DFT results

LAK run on monoclinic ordered PdGe0.25Si0.75 (Pm, #6) finished: mean density of states in a window of roughly ±0.2 eV centred on E_F = 0.230 states/eV per atom
DFT (LDA) run on trigonal VHfTaS6 (P3m1, #156), lattice parameters set to VHfTaSe6 values finished: mean density of states in a window of roughly ±0.2 eV centred on E_F = 0.426 states/eV per atom, electron spin polarization in an energy window around E_F = 45.86 %, largest on-site spin moment = 1.056 μB
vdW-DF-cx run on cubic CoAl (Pm-3m, #221), lattice parameters set to IrAl values finished: mean density of states in a window of roughly ±0.2 eV centred on E_F = 0.615 states/eV per atom, avg. Fermi velocity v_F = 2.659 10⁵ m/s, largest on-site spin moment = 0.000 μB
TPSS run on monoclinic ordered Ta0.5Nb0.5Si0.75Ge0.25 (Pm, #6), +1.5% (001) biaxial strain finished: mean density of states in a window of roughly ±0.2 eV centred on E_F = 0.444 states/eV per atom
DFT-PBE run on RuRhPtNi (Pmmm) finished: mean density of states in a window of roughly ±0.2 eV centred on E_F = 1.701 states/eV per atom, avg. Fermi velocity v_F = 2.831 10⁵ m/s, electron spin polarization in an energy window around E_F = -9.55 %, largest on-site spin moment = 0.467 μB
vdW-DF2 run on PdPt (P-3m1) finished: mean density of states in a window of roughly ±0.2 eV centred on E_F = 2.034 states/eV per atom, avg. Fermi velocity v_F = 2.713 10⁵ m/s
DFT-PBE run on Li2MgMnPd4 (R-3m), -3.6% biaxial strain in the (0001) plane, other dimensions held finished: mean density of states in a window of roughly ±0.2 eV centred on E_F = 0.233 states/eV per atom, electron spin polarization in an energy window around E_F = -3.40 %, largest on-site spin moment = 3.915 μB
PBE+D3(BJ) run on monoclinic ZrSnAs2I2 (P2/m, #10), +1% (100) biaxial strain finished: mean density of states in a window of roughly ±0.2 eV centred on E_F = 0.608 states/eV per atom, mean biaxial stress (tension positive) = 0.362 GPa
DFT-PBEsol run on trigonal Rb4CoAuC4 (P-3m1, #164) finished: mean density of states in a window of roughly ±0.2 eV centred on E_F = 0.465 states/eV per atom, electron spin polarization in an energy window around E_F = -67.14 %, largest on-site spin moment = 0.498 μB
DFT-r2SCAN run on orthorhombic ZrTa2Si6 (C222, #21), biaxially strained by -2.4% in the (010) plane, cell otherwise fixed finished: mean density of states in a window of roughly ±0.2 eV centred on E_F = 0.196 states/eV per atom, mean biaxial stress (tension positive) = -12.98 GPa
DFT-PBE run on tetragonal CuS (P42/mmc, #131), uniaxial strain ∥ [110]: -1% finished: mean density of states in a window of roughly ±0.2 eV centred on E_F = 0.398 states/eV per atom, avg. Fermi velocity v_F = 6.138 10⁵ m/s, E_strain = 0.066 meV per atom, tension-positive uniaxial stress = -0.090 GPa
LAK run on beta-NiZn (Pm-3m, #221) finished: mean density of states in a window of roughly ±0.2 eV centred on E_F = 0.598 states/eV per atom, avg. Fermi velocity v_F = 4.484 10⁵ m/s